Calculations on a surface Pd atom (bonded to 9 Pd, and to C of the adsorbate; 0.1 Å above the adsorbate-free surface's top heavy atom) beside reacted MgCp2 (split into C5H5Mg (on Pd) and C5H5 (on Pd)) on adsorbate-free Pd(111) (areal coverage of 0.95 per square nanometer) with r2SCAN+rVV10 (remark: other products may be lower) yield a min. Pd-Pd bond distance of 2.72 Å, a longest Pd–Pd bond length of 2.80 Å and a Pd–C(ads) bond length of 2.09 Å. Calculations on an In atom (bonded to 6 O; 3.83 Å from the defect) at an O vacancy holding one H (charge +1; as H on metal; the missing O was bonded to 2 In, 1 Ga and 1 Zn; nearest metals Ga at 1.9 Å, In at 2.3 Å, Zn at 2.5 Å, In at 2.7 Å and In at 3.9 Å) in amorphous In-Ga-Zn oxide (In:Ga:Zn = 4:1:1) with LAK on r2SCAN geometries (remark: such values missed their lab check, which had only other elements; a learned potential made the glass) yield a quadrupole coupling constant C_Q of ¹¹⁵In of 179 MHz. With r²SCAN, we obtain for the Al–K complex (Al$_\text{Si}$–K$_\text{i}$) in low quartz (silicon dioxide) (most stable geometry for each charge state) (remark: depends on the cell's size; one charge would lose its carrier to a band; not checked against measurements) a pressure dependence of the (+1/0) level above E$_V$, d(E$_T$ − E$_V$)/dP of 12 meV/GPa and a pressure derivative of the (+1/0) level depth below the conduction-band minimum of 81 meV/GPa. Calculations on CH$_3$CH$_2$OH* dissociation to CH$_3$CH$_2$O* + H* on Cl/Ir(111) with 7.8 Cl atoms/nm² (in-plane cell area 1.03 nm²) with r2SCAN+rVV10//rev-vdW-DF2 (remark: the same calculation in rev-vdW-DF2 missed its lab check on clean surfaces' barriers; the layer rearranges into a higher form than its reference, and a lower one may exist; the search may have missed a lower arrangement of the layer) yield an activation barrier relative to the adsorbed reactant of 1.52 eV, an E$_a$ of the reverse step, with the products adsorbed apart as the reference of 0.41 eV, a saddle-point energy with respect to the gaseous reactant of 0.60 eV and a difference in gas-referenced transition-state energy between the covered and clean surfaces (covered − clean) of 0.83 eV. With r2SCAN on HSE06 geometries, we obtain for As on Ge's site next to a vacancy of Ge in rutile GeO2 (P42/mnm) (charge -2, spin 1/2, about C1 symmetry, nucleus: Ge with 6 O at 1.74 to 1.97 Å, 1.91 Å from the atom with the most spin) a germanium-73 quadrupole coupling constant (QCC) of 33.6 MHz and a site spin magnetisation (Voronoi-cell integration) of -0.009 electrons. Calculations on an N atom (bonded to 2 C and Ta, and to Si of the surface; one of 2 alike) of intact adsorbed Ta(NtBu)(NEt2)3 on clean (0001) surface of β-Si$_3$N$_4$ (areal coverage of 0.67 per square nanometer) with PBEsol ΔSCF on r2SCAN+rVV10 geometries (remark: not checked against measurements; the surface is metastable, as it has a lower form) yield a ΔBE N 1s (ref. N bonded to 2 C and Ta in gaseous Ta(NtBu)(NEt2)3) of 1.97 eV. With ωB97M-V/SMD//B3LYP-D4, we obtain for the fourth transition state in the aqueous cleavage of the Si-N bond of Si(OH)3-NHSiH3 (a cluster model of silicon nitride) by water (4 further explicit waters, in pure water, associative path; at this point: Si-N breaks) a WBI(Si–N_leaving) of 0.22, an IAO charge on the central Si atom of 1.88 e and a q$_{IAO}$(leaving N) of -0.96 e. Calculations on the La–H complex (La$_\text{Zr}$–H$_\text{i}$) in ordered Hf$_{0.5}$Zr$_{0.5}$O$_2$ (Pc) (polar orthorhombic phase, Hf and Zr in alternate (001) planes, charge -1, spin 1/2, about C1 symmetry, nucleus: Hf with 7 O at 2.06 to 2.23 Å, 3.37 Å from the atom with the most spin) with r2SCAN on HSE06 geometries (remark: this charge is never the stable one) yield a site spin magnetisation (Voronoi-cell integration) of 0.026 electrons. With HSE06-D3(BJ)//r2SCAN+rVV10, we obtain for the etch step *AlF + HF(g) → *AlF-F + H (on 1 O), where F is shared with Al (HF splitting its H-F bond; once the site has reacted with 1 HF) on clean alpha-Al$_2$O$_3$ (1$\bar{1}$02) (simulation cell of 1.22 nm²) a calculated band gap of the thin slab before the reaction step, including surface states of 5.71 eV, a slab HOMO energy vs. vacuum before the reaction step of -7.60 eV, a slab LUMO energy vs. vacuum before the reaction step of -1.88 eV, a calculated E$_{LUMO}$ − E$_{HOMO}$ of the reacted thin slab (surface states counted, any gas product removed) of 5.66 eV, a vacuum-aligned highest occupied level of the product slab, free of gaseous products of -7.50 eV and a slab LUMO energy vs. vacuum after reaction, with any gas-phase product removed of -1.84 eV. With LAK on r2SCAN geometries, we obtain for an H atom (neighbours Zn at 1.73 Å (which has 4 O), In at 1.84 Å (5 O); nearest O at 2.42 and 2.50 Å) at an O vacancy with one H 2.3 Å away (charge 0; as H on metal; the missing O was bonded to 2 In and 1 Ga; the metals nearest to the vacant site are Ga at 1.6 Å, In at 1.9 Å, In at 3.3 Å, In at 3.4 Å and Ga at 3.6 Å) in amorphous In-Ga-Zn-O (In:Ga:Zn = 2:3:1) (remark: a learned potential made the glass; this form is never the stable one in HSE06) an atomic s spin population ρ$_s$ in the PAW sphere of 0.010 electrons. With RPBE on r2SCAN geometries, we obtain for one impact of a neutral 25 eV N atom on p(2×2)-reconstructed clean Si(100) with buckled dimers (normal incidence, impact line 1.79 Å from a top Si atom and 0.84 Å from another Si atom 1.4 Å below the top, slab at 0 K) (remark: not checked against measurements; not converged with the k-mesh; one trajectory, not a mean) a net energy change after the N impact: relaxed slab with the N plus whatever left it at rest, minus pristine slab plus free N of 1.21 eV. Calculations on the reactant complex of the gas-phase abstraction IrCl(CO)3 + SiCl3 → Ir(CO)3 + SiCl4 (doublet) with PBE0-D3(BJ)//ωB97X-D3(BJ) (remark: not checked against measurements; strong spin-orbit coupling is left out) yield an enthalpy relative to the separated reactants at 298 K of -160.2 kJ mol⁻¹. Calculations on a Cl atom (in AlCl2; bonded to Al) of the adsorbed product of the step AlCl3 → AlCl2* + Cl* on adsorbate-free Al(111) (areal coverage of 0.91 per square nanometer) with RPBE ΔSCF on r2SCAN+rVV10 geometries (remark: not checked against measurements; the product may have lower forms) yield a Cl 2p3/2 binding energy shift relative to Cl bonded to Al in gas-phase AlCl$_3$ (work function of the adsorbate-free surface added) of -3.52 eV. With r2SCAN-D4/SMD//B3LYP-D4, we obtain for the aqueous oxidation of the Si-B bond of Si(OH)3-BH3⁻ (a cluster model of boron-doped silicon) by HO2⁻ (one-step oxidation pathway at c$_{etchant}$ = 1 M, model with 3 additional explicit H₂O) (remark: this method missed its lab check; continuum solvation is poor at so high a charge) a ΔG of the reactant complex vs. separated reactants (25 °C) of 6.3 kJ mol⁻¹, a Gibbs free energy of activation from the separated reactants, Si–O and B–O forming, Si–B and O–O breaking, H transferred, T = 25 °C of 37.5 kJ mol⁻¹ and a ΔG(separated reactants → product complex) at 25 °C of -481.8 kJ mol⁻¹. With harmonic transition-state theory on rev-vdW-DF2, we obtain for the dissociation of adsorbed N$_2$H$_4$ to adsorbed NH$_2$NH and H on Rh(211) with 1.7 preadsorbed acetylacetonate ligands per nm² (1.78 nm² cell, acac: acetylacetonate) (remark: this method missed its lab check on clean surfaces' barriers) a log10 of the forward rate constant in s⁻¹ at 200 °C of 6.6, a log10 of the forward rate constant in s⁻¹ at 300 °C of 7.8, a log10 of the forward rate constant in s⁻¹ at 400 °C of 8.7 and a log10(k$_{rev}$/s⁻¹) at 300 °C, per site at unit coverages of 5.3. With rev-vdW-DF2, we obtain for the reaction H2* → 2 H* on Al-terminated Al3Ta(110) precovered with 15.8 Ta per nm² (1.4 nm² cell) a breaking H–H bond length in the transition state of 0.95 Å, a transition-state imaginary-mode wavenumber with immobile slab atoms, sign dropped of 303 cm^-1, a Q$_{ads}$^TS (Bader, net) of -0.34 e and a ΔZPE‡ (forward) of -0.06 eV. With r²SCAN, we obtain for an O atom (bonded to 3 Ga; 3.90 Å from the defect) at interstitial H (charge -1; as H on metal; nearest metals Ga at 1.5 Å, Ga at 2.5 Å, Ga at 2.8 Å, Ga at 3.0 Å and Ga at 3.2 Å) in Ga$_2$O$_3$ (amorphous) (remark: such values missed their lab check; a learned potential made the glass; usually not the lowest form at this charge; includes a lasting rearrangement of the glass) a ¹⁷O QCC (C_Q) of 5.47 MHz and an asymmetry η$_Q$ of the quadrupole coupling tensor of 0.48. Calculations on AlN with 8.33% cation-site Y doping in the layered-hexagonal (h-BN-type) phase, layers held planar (Al$_{44}$Y$_4$N$_{48}$ SQS supercell, one configuration, coherent with wurtzite (0001) at +3% biaxial strain) with r2SCAN+rVV10 yield an ECN of Al of 4.0, a mean bond length of aluminum atoms of 1.903 Å, an ECN of Y of 4.8, a mean bond length of yttrium atoms of 2.179 Å, an ECN of N of 3.9 and a mean bond length of nitrogen atoms of 1.911 Å. Calculations on the reaction Si-C + CH3OH → Si-OCH3 + H-C of one molecule with one Si-C bond in H-containing amorphous SiBCN (8 at.% H, simulated as Si28B24N54C8H10) (at one 1.9 Å bond picked as typical, with the attacked Si bonded to 3 N and 1 C, and the leaving C to 2 B and 2 Si at angles of 99°, 107° and 119° to the bond) with PBE0-D3(BJ) on r2SCAN+rVV10 geometries (remark: the glass is a bond-switching model; this glass's gap and easiest reactions may be those of defects) yield a calculated gamma-point energy gap of the simulation cell before exposure to the molecule of 4.09 eV, a calculated Γ-point electronic gap of the cell in the initial state (molecule in place, not yet reacted) of 4.04 eV and a calculated E$_g$(Γ) of the product cell of 4.01 eV. With HISS, we obtain for N substituting for O near the a-Al$_2$O$_3$/a-InGaZnO$_4$ interface (2.6 Å into the amorphous Al2O3 from interface 2, at a site bonded to 2 Al, Fermi level at the VBM of amorphous InGaZnO4, against N2 molecules and O2 molecules) (remark: one site in one model; its depth differs with its charge; not checked against measurements) a formation energy, charge state +1 of 2.97 eV. With r²SCAN, we obtain for an O atom (bonded to 1 Ga and 3 Zn; 3.17 Å from the defect) at an O vacancy (charge +2; the missing O was bonded to 2 Ga and 1 Zn; nearest metals Zn at 1.5 Å, Ga at 2.1 Å, Ga at 2.9 Å, Zn at 3.1 Å and Ga at 3.3 Å) in amorphous Ga-Zn-O with Ga:Zn = 1:1 (remark: not checked against measurements; a learned potential made the glass; includes a lasting rearrangement of the glass; without the cell's charged background, about 0.2 eV higher per unit of positive charge; with the core hole its sign may differ) an initial-state ΔBE(O 1s) vs. the O mean in the defect-free film of -0.13 eV and an O 1s binding energy shift in the initial-state approximation, relative to the same atom without the defect of -0.01 eV. With HSE06 on r2SCAN+rVV10 geometries, we obtain for tetragonal (P42/nmc) HfO2 with Ba on 3.12% of the cation sites and W on 3.12% of the cation sites (stress-free, one quasi-random Hf30BaWO64 cell) (remark: not checked against measurements; the tetragonal cell is distorted, and is tetragonal only on average) an E$_{HOMO}$ − E$_{HOMO}$(polar Pca2_1 phase), anion-aligned of -0.30 eV and a CBM position referenced to the CBM of the polar Pca21 phase, using anion alignment of 0.45 eV. Calculations on the reaction Ru(Me-amd)2(CO)2* → Ru(CH3NC(CH3)NCH2)(Me-amd)(CO)2* + H* on Ru(10-15) precovered with 1.8 Me-amd per nm² (1.69 nm² cell, Me-amd: N,N'-dimethylacetamidinate) with harmonic transition-state theory on optB88-vdW//rev-vdW-DF2 (remark: the same calculation in rev-vdW-DF2 missed its lab check on clean surfaces' barriers; may be too fast, as any rise to the separated fragments isn't counted) yield a log10 of the forward rate constant in s⁻¹ at 200 °C of 6.2, a log10 of the forward rate constant in s⁻¹ at 300 °C of 7.5, a log10 of the forward rate constant in s⁻¹ at 400 °C of 8.4 and a log10 of the reactive sticking coefficient at 300 °C, neglecting site blocking by the layer of 0.0. Calculations on the vapor-phase conversion of WOF$_4$ and SiH$_2$Cl$_2$ into WH(O)F$_3$ and SiHCl$_2$F by exchange of ligands with PW6B95-D3(BJ)//ωB97X-D3(BJ) (remark: not checked against measurements) yield a ΔH of reaction at 298 K of -9.9 kJ mol⁻¹. Calculations on the gas-phase oxidative addition Rh(EtCp) + H2O → RhH(EtCp)(OH) with ωB97X-D3(BJ) yield a first reactant's Hirshfeld charge on rhodium of 0.23 e, a reacting O-H bond distance in reactant 2 of 0.96 Å, a second-reactant Mayer bond order for the O–H bond that undergoes reaction of 1.00 and a charge on the oxygen centre in the second reactant by Hirshfeld partitioning of -0.33 e. With r2SCAN+rVV10, we obtain for Ca/Hf co-substituted AlN in the layered hexagonal phase, kept flat, with cation-site fractions of 16.7% and 16.7%, respectively (Al$_{32}$Ca$_8$Hf$_8$N$_{48}$ SQS supercell, one configuration, coherent with wurtzite (0001) at +2% biaxial strain) a mean atomic charge of Al from Bader analysis of 2.50 e, a mean atomic charge of Ca from Bader analysis of 1.38 e, a mean atomic charge of Hf from Bader analysis of 2.32 e and a mean atomic charge of N from Bader analysis of -2.29 e. Calculations on substitutional Cr in Ge (germanium) with HSE06 (remark: an unsure finite-size correction; unreliable, as a larger cell changes the relaxation energy greatly; this method missed its lab check on levels) yield a Franck–Condon shift for electron capture at charge 0 of 0.13 eV. With RPBE//r2SCAN+rVV10, we obtain for the removal of one surface atom as Co(g) on Co(0001) slab, initially bare, with H surface coverage of 6.3 atoms per square nanometre (surface area of 0.63 nm² per cell) (remark: not checked against measurements; an upper bound) an energy cost of removal at the easiest site found, with any ligands abstracted from the surface of 5.62 eV. With HSE06 + a hydrogenic model with r2SCAN's band mass, we obtain for a Li interstitial in ordered Mg$_{0.5}$Zn$_{0.5}$Se (P$\bar{4}$m2) (chemically ordered alloy) (remark: a lower state may be missing; the host's gap may be too narrow; this method missed its lab check) an E(+/0) - E$_{VBM}$ of 2.90 eV and an E$_{CBM}$ - E(+/0) of 0.04 eV. With LAK on r2SCAN geometries, we obtain for an O atom (bonded to 4 In; 3.26 Å from the defect) at interstitial H (charge -1; as a hydroxyl; nearest metals In at 2.7 Å, In at 2.8 Å, In at 2.9 Å, In at 3.2 Å and In at 3.7 Å) in In$_2$O$_3$ (amorphous) (remark: such values missed their lab check; a learned potential made the glass; metals trap two of the electrons, and in HSE06 such forms are almost never as stable as charge +1) a ¹⁷O QCC (C_Q) of -3.71 MHz. With rev-vdW-DF2, we obtain for chlorine transfer from cyclo[CH(SiCl$_2$)CHCHCHCH]* to the mixed Mo–Si-terminated tetragonal MoSi$_2$(110) surface, giving cyclo[CH(SiCl)CHCHCHCH]* + Cl* (remark: this method missed its lab check) an activation barrier relative to the adsorbed reactant of 0.04 eV. Calculations on an O atom (in HO2; bonded to O, and to Ti of the surface; accepting an H bond from O) of the adsorbed product of the step OH* + H2O2 → OOH* + H2O on hydroxylated anatase TiO2(001), with 4.7 terminal OH per nm² (coverage 0.78 per nm²) with PBEsol ΔSCF on r2SCAN+rVV10 geometries (remark: not checked against measurements; the real surface's full reconstruction is left out; the product may have lower forms; less sure, as electrons probably drifted into a level that the hole pulls down) yield an O 1s binding energy shift relative to the O atom bonded to H and O in gas-phase H$_2$O$_2$ of -2.94 eV.